## zinc-blende SiGe (F-43m), interstitial C, an ordered alloy, charge +1, spin 1/2, about C2v symmetry, nucleus: Si with 4 Ge at 2.33 to 2.41 Å, 3.49 Å from the atom with the most spin, mean of 2 alike
DD-PBE0 on HSE06 geometries results
remark: sensitive to the k-mesh
Voronoi atomic spin population ρ: 0.027 electrons

## Si2N2O (No. 36), H–vacancy complex (H_i–V_N), charge +1, spin 1/2, about C1 symmetry, nucleus: Si with 1 O at 1.60 Å and 2 N at 1.69 to 1.71 Å, with the most spin
r²SCAN on HSE06 geometries results
remark: this charge is never the stable one
Voronoi atomic spin population ρ: 0.258 electrons

## zircon-type HfSiO4, substitutional P impurity at the Si site (P_Si), charge 0, spin 1/2, about C2 symmetry, nucleus: P with 4 O at 1.60 to 1.68 Å, part of the defect and with the most spin
HSE06 results
remark: this charge is never the stable one
Voronoi atomic spin population ρ: 0.479 electrons
net s-electron spin within the atom's projector augmented-wave sphere: 0.131 electrons
integrated p spin density inside the atomic PAW sphere: 0.163 electrons
d-orbital spin population in the atom's PAW sphere: 0.045 electrons

## Si, Mn–B complex (Mn_i–B_Si), charge +1, spin 5/2, about C3v symmetry, nucleus: Si with 4 Si at 2.35 to 2.36 Å, 4.84 Å from the atom with the most spin, mean of 3 alike
PBEsol on HSE06 geometries results
Voronoi atomic spin population ρ: 0.033 electrons

## ordered Hf0.5Zr0.5O2 (No. 7), substitutional Cu impurity at the Hf site (Cu_Hf), polar orthorhombic phase, Hf and Zr in alternate (001) planes, charge -1, spin 1, about C1 symmetry, nucleus: Hf with 7 O at 2.03 to 2.32 Å, 3.71 Å from the atom with the most spin
HSE06 results
Voronoi atomic spin population ρ: 0.001 electrons
integrated p spin density inside the atomic PAW sphere: 0.001 electrons

## InP (indium phosphide), P self-interstitial (P_i), charge +2, spin 1/2, about C3v symmetry, nucleus: In with 5 P at 2.50 to 2.91 Å, 2.91 Å from the atom with the most spin, mean of 3 alike
DD-PBE0 on HSE06 geometries results
remark: this charge is never the stable one
Voronoi atomic spin population ρ: 0.010 electrons

## monoclinic ZrO2 (No. 14), vacancy–N complex (V_O–N_O), charge 0, spin 1/2, on the O site with 4 Zr at a mean 2.21 Å and the O site with 3 Zr at a mean 2.09 Å, about C1 symmetry, nucleus: Zr with 6 O at 2.08 to 2.28 Å and 1 N at 2.21 Å, 6.23 Å from the atom with the most spin
PBEsol on HSE06 geometries results
Voronoi atomic spin population ρ: 0.010 electrons

## β-Si3N4 (P63/m), interstitial N, charge +2, spin 1/2, about Cs symmetry, nucleus: Si with 4 N at 1.68 to 1.94 Å, 2.48 Å from the atom with the most spin
HSE06 results
Voronoi atomic spin population ρ: 0.031 electrons
net s-electron spin within the atom's projector augmented-wave sphere: 0.005 electrons
integrated p spin density inside the atomic PAW sphere: 0.019 electrons
d-orbital spin population in the atom's PAW sphere: 0.006 electrons

## GaAs (gallium arsenide), vacancy–O complex (V_Ga–O_As), charge -1, spin 1/2, about Cs symmetry, nucleus: As with 4 Ga at 2.45 to 2.47 Å, 4.16 Å from the atom with the most spin, mean of 2 alike, the higher in isotropic coupling's size of 2 such
r²SCAN on HSE06 geometries results
Voronoi atomic spin population ρ: 0.026 electrons

## α-quartz SiO2, substitutional C impurity at the Si site (C_Si), charge +1, spin 1/2, about C1 symmetry, nucleus: Si with 4 O at 1.61 to 1.62 Å, 3.49 Å from the atom with the most spin
PBEsol on HSE06 geometries results
Voronoi atomic spin population ρ: 0.000 electrons

## 4H-SiC (No. 186), vacancy–vacancy complex (V_Si–V_C), 4H polytype, charge +1, spin 3/2, on the hexagonal site of C and the hexagonal site of Si, about C3v symmetry, nucleus: Si with 4 C at 1.85 to 1.89 Å, 1.85 Å from the atom with the most spin, mean of 3 alike
r²SCAN on HSE06 geometries results
remark: a state with opposed spins is lower; not HSE06's ground state
Voronoi atomic spin population ρ: 0.004 electrons

## Ge, O–vacancy complex (O_i–V_Ge), at the measured lattice, charge -1, spin 1/2, about Cs symmetry, nucleus: Ge with 4 Ge at 2.45 to 2.49 Å, 4.3 Å from the atom with the most spin
r²SCAN on HSE06 geometries results
remark: probably depends on the cell's size; sensitive to the k-mesh
Voronoi atomic spin population ρ: 0.035 electrons

## GaP (gallium phosphide), vacancy–vacancy complex (V_P–V_Ga), charge -1, spin 1/2, about Cs symmetry, nucleus: P with 4 Ga at 2.36 to 2.37 Å, 5.84 Å from the atom with the most spin, mean of 2 alike
HSE06 results
remark: this charge is never the stable one
Voronoi atomic spin population ρ: 0.008 electrons
net s-electron spin within the atom's projector augmented-wave sphere: 0.001 electrons
integrated p spin density inside the atomic PAW sphere: 0.004 electrons

## monoclinic HfO2 (P21/c), Si on Hf's site next to interstitial N, charge 0, spin 1/2, about C1 symmetry, nucleus: Hf with 7 O at 2.00 to 2.19 Å, 3.07 Å from the atom with the most spin
HSE06 results
remark: this charge is never the stable one
Voronoi atomic spin population ρ: 0.009 electrons
integrated p spin density inside the atomic PAW sphere: 0.001 electrons
d-orbital spin population in the atom's PAW sphere: 0.008 electrons

## rutile SnO2 (No. 136), H–vacancy complex (H_i–V_Sn), charge -2, spin 1/2, about C1 symmetry, nucleus: Sn with 6 O at 2.06 to 2.08 Å, 3.58 Å from the atom with the most spin
HSE06 results
Voronoi atomic spin population ρ: -0.001 electrons
integrated p spin density inside the atomic PAW sphere: -0.001 electrons

## hexagonal La2O3 (No. 164), vacancy on the O sublattice (V_O), charge +1, spin 1/2, on the O site with 6 La at a mean 2.73 Å, about D3d symmetry, nucleus: La with 7 O at 2.35 to 2.75 Å, 3.82 Å from the atom with the most spin, mean of 6 alike
DD-PBE0 on HSE06 geometries results
Voronoi atomic spin population ρ: 0.001 electrons